DFT (PBE) predicts that WC-type MoN in P-6m2 has a calculated density of 8.954 g/cm3, a mean nearest-neighbour distance of 2.188 Å, a unit-cell parameter a of 2.873 Å, a lattice constant c of 2.852 Å and a mean N-site bond distance (CN = 6) of 2.188 Å. Experimentally, it has a = 2.87, c = 2.81 Å (Bh). Experimentally, MoN (phase not stated) has a density of 9180 kg/m³.
MS2 gives AlLu₃N in No. 221 a density of states within about 0.2 eV of the Fermi energy of 0.365 states/eV per atom.
SevenNet-0 (machine-learned potential) gives WTiV2O8 in Pm (remark: without LO-TO splitting) a highest optical phonon frequency at Γ of 708 cm⁻¹.
PBE+U predicts that Zr₂HfSiO₈ in No. 35 (remark: without LO-TO splitting) has a highest optical phonon frequency at Γ of 786 cm⁻¹.
DFT (PBEsol) predicts that RhRu₃ in No. 25 has a density of states within about 0.2 eV of the Fermi energy of 0.878 states/eV per atom and a mean magnitude of the group velocity on the Fermi surface of 5.143 10⁵ m/s.
rev-vdW-DF2 predicts that Nb₃Sn₃C₄Ge₂ in No. 156 has a density of states within about 0.4 eV of the Fermi energy of 0.486 states/eV per atom.
RPBE predicts that Sn₂P in No. 141 (+2.25% biaxial strain parallel to (001)) has a computed band gap Eg of 0.00 eV.
DFT-LDA gives Sn₂CuAu in No. 44 (-3% biaxial strain parallel to (100)) (remark: doubtful: the k-mesh, or the interpolation on it, may be too coarse) a density of states within about 0.2 eV of the Fermi energy of 0.356 states/eV per atom.